TiS2 (1 1 0) (I-42d) (5.7 Å thick film) was studied in PBEsol, where its CBM depth below vacuum equals 5.4 eV.

Al2PSb (11-20) (R3m) (16.6 Å thick film) was studied in PBE, where its CBM depth below vacuum equals 4.2 eV.

SnGe2Se3 (0 1 0) (Cm) (8.0 Å thick film) was studied in HSEsol, where its CBM depth below vacuum equals 3.9 eV.

Within r2SCAN+D3(BJ), a 2D form of Cd2AsPSe6 (R3) (N = 4 layers) (remark: doubtful) is found to have a CBM depth below vacuum of 4.9 eV.

IrSbTe (1 0 0) (Pca21) (12.8 Å thick film) was studied in HSE06@PBE, where its CBM depth below vacuum equals 4.5 eV.

Ca2NH (10-10) (P-3m1) (9.0 Å thick film) was studied in HSE06@PBE, where its CBM depth below vacuum equals 1.1 eV.

Within PBE, NaBiSeTe (11-20) (R3m) (6.5 Å thick film) is found to have a CBM depth below vacuum of 4.0 eV.

Al6As3SbP2 (0 1 0) (Cm) (12.1 Å thick film) was studied in PBE, where its CBM depth below vacuum equals 4.2 eV.